Task: estimate the r2SCAN result for tetragonal (P42/nmc) ZrO2 with Ba on 3.12% of the cation sites and compensating vacancies on 1.56% of the O sites (clamped to the polar phase's (111) plane at +2% biaxial strain, in its own lowest orientation, one quasi-random Zr31BaO63 cell) (remark: the same calculation in r2SCAN+rVV10 missed its lab check; the tetragonal cell is distorted, and is tetragonal only on average).
Answer: relative energy with respect to the ferroelectric Pca2_1 film 12.2 meV per formula unit

Task: estimate the HSE06 on r2SCAN+rVV10 geometries result for t-phase HfO₂ (space group P42/nmc) (epitaxially strained to the (001) plane of the polar phase at -2% biaxial strain, in its own lowest-energy orientation) (remark: the same calculation in r2SCAN+rVV10 missed its lab check).
Answer: relative energy with respect to the ferroelectric Pca2_1 film 61.9 meV per formula unit

Task: estimate the LDA result for vacancy-compensated La-doped Hf₀.₅Zr₀.₅O₂ (monoclinic, P21/c) with 6.25% La on cation sites and 1.56% vacancies on O sites (on a (111) polar-phase template at -3% epitaxial strain, in its own energetically favored orientation, one Hf₁₅Zr₁₅La₂O₆₃ quasirandom configuration) (remark: not checked against measurements).
Answer: relative energy with respect to the ferroelectric Pca2_1 film 31.0 meV per formula unit

Q: What does HSE06 on r2SCAN+rVV10 geometries give for monoclinic (P21/c) ZrO2 with Sc on 6.25% of the cation sites and compensating vacancies on 1.56% of the O sites (clamped to the polar phase's (001) plane at +1% biaxial strain, in its own lowest orientation, one quasi-random Zr30Sc2O63 cell) (remark: not checked against measurements)?
A: The relative energy with respect to the ferroelectric Pca2_1 film is -57.0 meV per formula unit.

Task: estimate the r2SCAN result for the antipolar Pbca phase of ZrO₂ with Y substituted on 6.25% of the cation sites and 1.56% of the O sites vacant for charge compensation (on a (001) polar-phase template at -2% epitaxial strain, in its own energetically favored orientation, one Zr₃₀Y₂O₆₃ quasirandom configuration) (remark: not checked against measurements).
Answer: relative energy with respect to the ferroelectric Pca2_1 film -34.4 meV per formula unit

Task: estimate the LDA result for monoclinic (P21/c) ZrO2 with Ti on 6.25% of the cation sites (clamped to the polar phase's (001) plane at +1% biaxial strain, in its own lowest orientation, one quasi-random Zr30Ti2O64 cell) (remark: not checked against measurements).
Answer: relative energy with respect to the ferroelectric Pca2_1 film -42.9 meV per formula unit

Task: estimate the LDA result for monoclinic (P21/c) Hf0.5Zr0.5O2 with Ti on 6.25% of the cation sites (clamped to the polar phase's (111) plane at +3% biaxial strain, in its own lowest orientation, one quasi-random Hf15Zr15Ti2O64 cell) (remark: not checked against measurements).
Answer: relative energy with respect to the ferroelectric Pca2_1 film -50.7 meV per formula unit

Q: What does r2SCAN+rVV10 give for vacancy-compensated Al-doped HfO₂ (monoclinic, P21/c) with 6.25% Al on cation sites and 1.56% vacancies on O sites (on a (111) polar-phase template at 0% epitaxial strain, in its own energetically favored orientation, one Hf₃₀Al₂O₆₃ quasirandom configuration) (remark: not checked against measurements; the monoclinic phase is strongly distorted)?
A: The relative energy with respect to the ferroelectric Pca2_1 film is 19.3 meV per formula unit.

Task: estimate the LDA result for antipolar orthorhombic (Pbca) Hf0.5Zr0.5O2 with Ca on 3.12% of the cation sites and compensating vacancies on 1.56% of the O sites (clamped to the polar phase's (001) plane at +1% biaxial strain, in its own lowest orientation, one quasi-random Zr16Hf15CaO63 cell) (remark: not checked against measurements).
Answer: relative energy with respect to the ferroelectric Pca2_1 film -18.7 meV per formula unit

Q: What does r2SCAN+rVV10 give for Y-doped tetragonal (P42/nmc) Hf₀.₅Zr₀.₅O₂ with Y on 6.25% of cation sites and compensating vacancies on 1.56% of O sites (on a (001) polar-phase template at +1% epitaxial strain, in its own energetically favored orientation, one Hf₁₅Zr₁₅Y₂O₆₃ quasirandom configuration) (remark: this method missed its lab check; the tetragonal cell is distorted, and is tetragonal only on average)?
A: The relative energy with respect to the ferroelectric Pca2_1 film is 31.3 meV per formula unit.

Q: What does r2SCAN give for the antipolar Pbca phase of Hf₀.₅Zr₀.₅O₂ with Ga substituted on 6.25% of the cation sites and 1.56% of the O sites vacant for charge compensation (on a (001) polar-phase template at +1% epitaxial strain, in its own energetically favored orientation, one Hf₁₅Zr₁₅Ga₂O₆₃ quasirandom configuration) (remark: not checked against measurements)?
A: The relative energy with respect to the ferroelectric Pca2_1 film is 2.2 meV per formula unit.

Task: estimate the HSE06 on r2SCAN+rVV10 geometries result for the antipolar Pbca phase of HfO₂ with Ba substituted on 3.12% of the cation sites and 1.56% of the O sites vacant for charge compensation (on a (111) polar-phase template at +3% epitaxial strain, in its own energetically favored orientation, one Hf₃₁BaO₆₃ quasirandom configuration) (remark: not checked against measurements).
Answer: relative energy with respect to the ferroelectric Pca2_1 film 1.5 meV per formula unit

Q: What does PBEsol give for Ce-doped polar orthorhombic Hf₀.₅Zr₀.₅O₂ (Pca2₁) with Ce on 6.25% of cation sites (on a (001) polar-phase template at -3% epitaxial strain, in its own energetically favored orientation, one Hf₁₅Zr₁₅Ce₂O₆₄ quasirandom configuration) (remark: not checked against measurements)?
A: The relative energy with respect to the ferroelectric Pca2_1 film is -60.1 meV per formula unit.

Task: estimate the PBEsol result for the antipolar Pbca phase of HfO₂ with Mg substituted on 3.12% of the cation sites and 1.56% of the O sites vacant for charge compensation (on a (001) polar-phase template at -2% epitaxial strain, in its own energetically favored orientation, one Hf₃₁MgO₆₃ quasirandom configuration) (remark: not checked against measurements).
Answer: relative energy with respect to the ferroelectric Pca2_1 film -44.4 meV per formula unit

Task: estimate the HSE06 on r2SCAN+rVV10 geometries result for Gd-doped tetragonal (P42/nmc) ZrO₂ with Gd on 6.25% of cation sites and compensating vacancies on 1.56% of O sites (on a (001) polar-phase template at -3% epitaxial strain, in its own energetically favored orientation, one Zr₃₀Gd₂O₆₃ quasirandom configuration) (remark: the same calculation in r2SCAN+rVV10 missed its lab check).
Answer: relative energy with respect to the ferroelectric Pca2_1 film -29.7 meV per formula unit

Q: What does PBEsol give for O-deficient antipolar orthorhombic (Pbca) HfO₂ with 1.56% of the O sites vacant, uncompensated (lattice-matched to the (111) plane of the polar phase at 0% biaxial strain, in its own lowest-energy orientation, Hf₃₂O₆₃ supercell) (remark: not checked against measurements)?
A: The relative energy with respect to the ferroelectric Pca2_1 film is -16.9 meV per formula unit.

Task: estimate the HSE06 on r2SCAN+rVV10 geometries result for Ge-doped polar orthorhombic Hf₀.₅Zr₀.₅O₂ (Pca2₁) with Ge on 6.25% of cation sites (on a (001) polar-phase template at -1% epitaxial strain, in its own energetically favored orientation, one Hf₁₅Zr₁₅Ge₂O₆₄ quasirandom configuration) (remark: not checked against measurements).
Answer: relative energy with respect to the ferroelectric Pca2_1 film 0.0 meV per formula unit

Q: What does r2SCAN+rVV10 give for Al-doped tetragonal (P42/nmc) ZrO₂ with Al on 6.25% of cation sites and compensating vacancies on 1.56% of O sites (on a (001) polar-phase template at -2% epitaxial strain, in its own energetically favored orientation, one Zr₃₀Al₂O₆₃ quasirandom configuration) (remark: this method missed its lab check)?
A: The relative energy with respect to the ferroelectric Pca2_1 film is -9.0 meV per formula unit.

Task: estimate the PBEsol result for Ge-doped polar orthorhombic ZrO₂ (Pca2₁) with Ge on 6.25% of cation sites (on a (111) polar-phase template at -2% epitaxial strain, in its own energetically favored orientation, one Zr₃₀Ge₂O₆₄ quasirandom configuration) (remark: not checked against measurements).
Answer: relative energy with respect to the ferroelectric Pca2_1 film -0.6 meV per formula unit

Task: estimate the LDA result for Sc-doped tetragonal (P42/nmc) Hf₀.₅Zr₀.₅O₂ with Sc on 6.25% of cation sites and compensating vacancies on 1.56% of O sites (on a (111) polar-phase template at 0% epitaxial strain, in its own energetically favored orientation, one Hf₁₅Zr₁₅Sc₂O₆₃ quasirandom configuration) (remark: the same calculation in r2SCAN+rVV10 missed its lab check).
Answer: relative energy with respect to the ferroelectric Pca2_1 film 20.0 meV per formula unit

Q: What does r2SCAN give for polar orthorhombic (Pca21) ZrO₂ (epitaxially strained to the (001) plane of the polar phase at +1% biaxial strain, in its own lowest-energy orientation) (remark: not checked against measurements)?
A: The relative energy with respect to the ferroelectric Pca2_1 film is -4.4 meV per formula unit.

Task: estimate the PBEsol result for monoclinic (P21/c) ZrO2 with Si on 6.25% of the cation sites (clamped to the polar phase's (001) plane at -2% biaxial strain, in its own lowest orientation, one quasi-random Zr30Si2O64 cell) (remark: not checked against measurements; the monoclinic phase is strongly distorted).
Answer: relative energy with respect to the ferroelectric Pca2_1 film -28.3 meV per formula unit

Task: estimate the PBEsol result for polar orthorhombic Hf₀.₅Zr₀.₅O₂ (space group 29) with cation-site Al at 6.25% and compensating O vacancies on 1.56% of the O sublattice (on a (001) polar-phase template at -3% epitaxial strain, in its own energetically favored orientation, one Hf₁₅Zr₁₅Al₂O₆₃ quasirandom configuration) (remark: not checked against measurements).
Answer: relative energy with respect to the ferroelectric Pca2_1 film -54.4 meV per formula unit

Task: estimate the LDA result for polar orthorhombic (Pca21) HfO2 with Sr on 3.12% of the cation sites and compensating vacancies on 1.56% of the O sites (clamped to the polar phase's (111) plane at -3% biaxial strain, in its own lowest orientation, one quasi-random Hf31SrO63 cell) (remark: not checked against measurements).
Answer: relative energy with respect to the ferroelectric Pca2_1 film -0.3 meV per formula unit